DFT results

With r2SCAN, we obtain for tetragonal CaAu4Bi4 (I4/m) a mean atomic volume of 27.0 A^3/atom.

With SCAN+rVV10, we obtain for tetragonal Co2WAl3 (P-4m2) a mean atomic volume of 14.6 A^3/atom.